Within r2SCAN-D4//PBE0-D3(BJ), the gas-phase reaction Zr(OSiMe3)4 → Zr(OSiMe3)3 + OSiMe3 (remark: not checked against measurements) is found to have a DH_298 (bond dissociation enthalpy) of 541.6 kJ/mol.
Within r²SCAN, Te substituting for O in baddeleyite-type HfO2 (on the O site with 3 Hf neighbours at a mean 2.08 Å, net spin 0 μB at charge 0 and 1 μB at charge -1) (remark: the host also self-traps holes; such values missed their lab check) is found to have a 0 K emission peak width (FWHM) for capture of a VBM hole by the -1 charge state of 0.48 eV.